First-principles data

When the (102) surface of NiCu2Al6 in I4/mmm (no spin) is calculated with r2SCAN, the E_surf is 1.55 J m-2.
When TbReCo in Imma is calculated with r2SCAN, the bulk modulus B is 144 GPa.